Computed values

| Crystal | Case | Method | Remark | Result |
|---|---|---|---|---|
| the aqueous cleavage of the Si-F bond of Si(SiH3)3-F (a cluster model of silicon after a halogen's etch) by OH⁻ | no further explicit waters, etchant at 1 mol/L, associative path | PBE0-D3(BJ)/SMD//B3LYP-D4 | this method missed its lab check; the change with temperature is unreliable; with so few waters the separated reactants lie too high, so the etchant seems too reactive | log10(k$_{Eyring}$/s⁻¹) per bond at 80 °C with 1 mol/L etchant 8.0 |
| t-phase ZrO$_{2}$ (P42/nmc) with 18.8% Dy (cation-site basis) and 4.69% compensating O vacancies (O-site basis) | stress-free, one quasi-random Zr26Dy6O61 cell | LDA | not checked against measurements; the tetragonal cell is distorted, and is tetragonal only on average; nearer to cubic than to tetragonal | orientationally averaged ε$_{∞}$ 5.33 |
| amorphous InGaZnO$_{4}$ | O atom (bonded to 3 In and 1 Zn; 3.76 Å from the defect) at interstitial H (charge -1; as a hydroxyl; nearest metals Zn at 2.4 Å, Zn at 2.6 Å, In at 2.8 Å, In at 2.8 Å and In at 2.9 Å) | LAK on r2SCAN geometries | such values missed their lab check; a learned potential made the glass; it may ionize in a larger cell; metals trap two of the electrons, and in HSE06 such forms are almost never as stable as charge +1 | ¹⁷O quadrupole coupling C_Q (eQV_zz/h) 3.70 MHz |
| a-TiO$_{2}$ slab with 4.1 surface OH per nm² | (cyclopentadienyl)tris(dimethylamido)hafnium adsorbed, 1.46 nm² cell | HSE06-D3(BJ)//r2SCAN+rVV10 | not checked against measurements; one patch of a glass that a learned potential made; the adsorbed molecule has a nearly broken bond | molecular adsorption energy (negative if bound) -1.97 eV |